formula	symmetry	case	theory	remark	result	observed
Ge2Si	C222_1	-	optB88-vdW	-	calculated largest energy gap near the Fermi level 0.744 eV; calculated energy gap between occupied and unoccupied states 0.744 eV	-
MgCd2ZnTe4	C2	-	hybrid DFT (HSE06)	-	calculated largest energy gap near the Fermi level 2.104 eV; calculated energy gap between occupied and unoccupied states 2.104 eV	-
Ti4GaC2Se	P-6m2	(11-20) surface, 7.8 Å film	rMS-RPBEl	doubtful: it includes the strain energy of another functional's geometry	surface energy σ 2.05 J m⁻²	-
MgZr5Zn4(101) slab	P4/mmm	13.0 Å thick layer	BEEF-vdW	-	work function Φ 4.01 eV	-
Sc6RuP2	P31m	Hf_Sc defect (11-fold site), site fraction 1/18	DFT (r2SCAN)	-	density of states within about 0.4 eV of the Fermi energy 0.858 states/eV per atom	-
Sc3Pt3CuGe2	P-62m	-	DFT (r2SCAN)	-	average volume per atom 16.6 Å3/atom	-
Tc2P3	-	(100) film, about 10 Å thick, with As for the outermost P	hybrid DFT (HSE06)	-	density of states within about 0.2 eV of the Fermi energy 0.355 states/eV per atom	-
Ca4Pt3(10-11) slab	R-3m	8.3 Å thick layer	DFT-PBEsol	-	density of states within about 0.2 eV of the Fermi energy 0.548 states/eV per atom	-
AuSb4Te7	P-3m1	Pb_Sb defect (site 2 of 2), site fraction 1/12	HSE06+D3(BJ)	-	density of states within about 0.4 eV of the Fermi energy 0.307 states/eV per atom	-
Ti10VSb5	C2	neutral Va_Ti defect (6-fold site), 32-atom cell, chemical potentials of the pure elements	DFT (r2SCAN)	-	energy of formation 1.32 eV	-
GdGa2(11-20) slab	P6/mmm	6.3 Å thick layer	HSE12s	doubtful: it includes the strain energy of another functional's geometry	surface energy σ 1.37 J m⁻²	-
MgTl2SiSe4(100) slab	I-42m	4.0 Å thick layer	DFT (r2SCAN)	-	surface energy σ 0.25 J m⁻²	-
Fr4HfTe4(110) slab	I-42m	5.5 Å thick layer	PET-MAD-S 1.6+D3(BJ) (machine-learned potential)	-	surface energy σ 0.26 J m⁻²	-
ZrTi2N4	Cmcm	Ta_Ti defect, site fraction 1/12	hybrid DFT (HSE06)	-	density of states within about 0.4 eV of the Fermi energy 0.049 states/eV per atom	-
CoCuAl2(110) slab	Fm-3m	4.1 Å thick layer	r2SCAN+rVV10	-	density of states within about 0.2 eV of the Fermi energy 0.768 states/eV per atom	-
PdAu9Ag2	P4/mmm	neutral v_Ag defect, 24-atom cell, chemical potentials of the pure elements	hybrid DFT (HSE06)	doubtful: it includes the strain energy of another functional's geometry	energy of formation 0.76 eV	-
Nb8BC3	C2/m	-	DFT (r2SCAN)	-	ρ 7.694 g/cm^3; mean nearest-neighbor separation 2.178 angstrom; cell parameter a 9.929 angstrom; lattice parameter b 6.208 angstrom; unit-cell edge length c 7.428 angstrom; conventional unit cell angle β 131.9 degrees	-
In6Te3SeS4	P1	-	DFT (r2SCAN)	-	mean Te–neighbor distance (4 nearest neighbors) 2.946 angstrom	-
Fe5SbAs3	Imm2	-	hybrid DFT (HSE06)	-	net spin moment 1.47 Bohr magnetons per atom	-
Sr3CoPtO6	R-3c	Al substituting for Pt, 1 in 4	r2SCAN+rVV10	doubtful: it includes the strain energy of another functional's geometry	substitution energy E_sub -6.57 eV	-
h-boron nitride	-	-	non-SCC DFTB+LJ (tight binding)	-	calculated band gap 3.94 eV	band gap 6.0 eV (hexagonal, direct)
In4Se3S	-	Ga_In defect (site 1 of 4) in a sheet, 12.5% Ga substitution	DFT (r2SCAN)	-	E_vac − E_CBM 4.30 eV	-
SrRu2O6	P-31m	-	PBEsol+U	-	average volume per atom 13.5 Å3/atom	-
Ga5Al3Sb8	Amm2	B_Al defect (site 2 of 2), site fraction 1/6	r2SCAN0	-	calculated largest energy gap near the Fermi level 1.604 eV; calculated energy gap between occupied and unoccupied states 1.604 eV	-